{"compound": "a-Al2O3 with a surface OH coverage of 7.2 per nm²", "system": "reaction O-[C3H9Si]* + Mo(MeCp)(CO)2(NO) → O-Mo(CO)2(NO)* + [C3H9Si]MeCp (Mo(MeCp)(CO)2(NO) = dicarbonyl(methylcyclopentadienyl)(nitrosyl)molybdenum) at a full inhibitor layer of (dimethylamino)trimethylsilane (bound by SiMe3(NMe2) + H* → SiC3H9* + C2H7N; 2.7 per nm²), less one molecule per cell,, 1.11 nm² cell, gas at 10 Pa", "method": "transition-state theory on optB88-vdW//r2SCAN+rVV10", "remark": "not checked against measurements; one patch of a glass that a learned potential made; the slab has a lower form; with estimated vibrations", "log10(net TOF / s⁻¹) at 150 °C, without competing reactions": -28.3, "log10(net TOF / s⁻¹) at 250 °C, without competing reactions": -23.4, "log10(net TOF / s⁻¹) at 350 °C, without competing reactions": -20.0}
{"compound": "O vacancy near the amorphous HfO2/amorphous InGaZn4O7 interface", "system": "1.8 Å into the amorphous HfO2 from interface 2, total charge +2, reaction: H in the O vacancy + H on a nearby anion → the vacancy + H2", "method": "r2SCAN + transition-state theory with a kT/h prefactor", "remark": "one path at one site in one model; not checked against measurements", "log10 of the ZPE-corrected forward rate constant in s⁻¹ at 125 °C": 1.8, "log10 of the ZPE-corrected forward rate constant in s⁻¹ at 400 °C": 6.6}